First-principles data

PBEsol run on tetragonal (P42/nmc) ZrO2 with Ti on 12.5% of the cation sites, clamped to the polar phase's (001) plane at 0% biaxial strain, in its own lowest orientation, one quasi-random Zr28Ti4O64 cell (remark: the same calculation in r2SCAN+rVV10 missed its lab check; the tetragonal cell has distorted in this method) finished: relative energy with respect to the ferroelectric Pca2_1 film = 10.1 meV per formula unit